First-principles data

With r²SCAN on an unrelaxed geometry taken from a crystal, we obtain for gaseous Ti(C3H9SSi)2(C5H5)2 (C3H9SSi has SMILES C[Si](C)(C)[S-]) (from the crystal with space group P21/c, 8 formula units per primitive cell) a S = 1 state energy relative to S = 0 of 180 kJ/mol. Calculations on gaseous Cr(C7H5N)2 (C7H5N has SMILES N#Cc1ccccc1) (from the crystal with space group P21/c, 4 formula units per primitive cell) with r²SCAN on an unrelaxed geometry taken from a crystal yield a S = 1 state energy relative to S = 0 of 124 kJ/mol and a S = 2 state energy relative to S = 0 of 335 kJ/mol.